Compound; Symmetry; System; Functional; Remark; Result
Cu2NiRu; No. 8; (100)-plane biaxial strain: -1%; PBE; -; volume 12.1 Å³/atom
GaIn3Se4; No. 156; uniaxially strained by -2.4% along [1-100]; PBE+D3(BJ); -; "lattice constant a 3.898 Å; lattice constant c 16.67 Å; density 5.440 g/cm³; mean distance to the nearest neighbour 2.601 Å; shortest distance from In to its first shell of neighbours 2.625 Å; longest distance from In to its first shell of neighbours 2.787 Å"
SnZr2Ba3O9; No. 123; -; MACE-MPA-0+D3(BJ) (machine-learned potential); without LO-TO splitting; highest zone-center phonon frequency 721 cm-1
SnSiO4; No. 65; (010)-plane biaxial strain: -0.75%; GW (G0W0@LDA); -; calculated band gap 4.52 eV